Calculated properties

Formula & System & Theory & Remark & E(TS) − E(adsorbed reactants) [eV] & Barrier height relative to the separated reactants [eV] & Overall energy barrier (largest increase from any state to a subsequent one, including desorption) [eV] \\
\hline
TMS-functionalized amorphous SiO2 with 2.1 O-TMS groups/nm² and 2.1 OH groups/nm² & etch step (*O)3Si(OSi(CH3)3) + HF(g) + HF(g) → (*O)3SiF + HF(g) + Si(CH3)3(OH)(g) (HF replacing OSi(CH3)3, with a second HF as the proton's relay), four-coordinate Si site, Si-O = 1.59/1.61/1.65/1.65 Å in the initial state, 1.59 Å bond dissociates, 1.45 nm² periodic cell & HSE06-D3(BJ)//r2SCAN+rVV10 with a CCSD(T) cluster correction & r2SCAN+rVV10 missed its lab check on barriers; one patch of a glass that a learned potential made; one site of one small amorphous model & 1.21 & 0.36 & 1.21 \\